Calculations on Ag_{Au} in Sr3Pt7Au2 intermetallic [C2/m] (1 out of 6) with PBEsol yield a density of states within about 0.4 eV of the Fermi level of 0.521 states/eV per atom. Calculations on neutral Vac_{Cu} in Cu2SiTe4 [I-42m] (calculated in a cell of 35 atoms) with HSE06 yield a density of states within about 0.4 eV of the Fermi level of 0.546 states/eV per atom. With PBEsol, we obtain for Mn_{Ta} in TiTaW intermetallic [P3m1] (1 out of 9) a density of states within about 0.4 eV of the Fermi level of 1.129 states/eV per atom. Calculations on neutral Vac_{Ru} in Sc4RuIr3 intermetallic [I4/mmm] (calculated in a cell of 32 atoms) with r2SCAN+D3(BJ)-ATM+SOC yield a density of states within about 0.4 eV of the Fermi level of 0.315 states/eV per atom. Calculations on Hf2Nb3TiC6 [C2/m] with HSE06 yield a density of states within about 0.4 eV of the Fermi level of 0.251 states/eV per atom. With PBEsol, we obtain for FeCo4Ni2Pd intermetallic [Pm] a density of states within about 0.4 eV of the Fermi level of 1.081 states/eV per atom, a spin polarisation near the Fermi level of -62.27 %, a largest spin moment on one atom of 2.594 μB and an energy of mixing from FeCo4Pd3 and FeCo4Ni3 in the Pm structure of 11.00 meV/atom. Calculations on Ru4BeSn7 intermetallic [Cm] (close dopant pair) with TM yield a density of states within about 0.4 eV of the Fermi level of 0.594 states/eV per atom. Calculations on neutral Vac_{C} (next to 1 Ge and 3 Si) in GeSi3C [Cm] (calculated in a cell of 40 atoms) with GFN1-xTB (tight binding) yield a density of states within about 0.4 eV of the Fermi level of 0.255 states/eV per atom. Calculations on Ni_{Ru} in TaMn4Ru intermetallic [F-43m] (1 out of 4) with MS-PBEl (remark: doubtful: the average over energy may be far from the value at the Fermi level itself, and can even change the other way) yield a density of states within about 0.4 eV of the Fermi level of 1.117 states/eV per atom. With r2SCAN, we obtain for a neutral Au-on-Sn antisite (next to 2 Sn) in Sr3AuSn3 [P-1] (28-atom cell) a density of states within about 0.4 eV of the Fermi level of 0.385 states/eV per atom. With HSE06, we obtain for iron cobalt boride (Fe5Co3B8) [Pm] a density of states within about 0.4 eV of the Fermi level of 0.235 states/eV per atom, a spin polarisation near the Fermi level of -24.38 % and a largest spin moment on one atom of 2.749 μB. With AM05, we obtain for CdNi3O4 [Pm-3n] a density of states within about 0.4 eV of the Fermi level of 0.451 states/eV per atom. Calculations on BaSrPd2Pb6 intermetallic [Amm2] with HSE06 yield a density of states within about 0.4 eV of the Fermi level of 0.338 states/eV per atom and an energy of mixing from SrPdPb3 and BaPdPb3 in the I4mm structure of 0.421 meV/atom. Calculations on a neutral Mo vacancy in Ta6WMo [I4/mmm] (32-atom cell) with r2SCAN+SOC yield a density of states within about 0.4 eV of the Fermi level of 1.047 states/eV per atom. With PBEsol, we obtain for IrCuAl2 intermetallic [Cmme] a density of states within about 0.4 eV of the Fermi level of 0.087 states/eV per atom. With WC, we obtain for TiMo5PtAl intermetallic [Pmm2] a density of states within about 0.4 eV of the Fermi level of 0.972 states/eV per atom.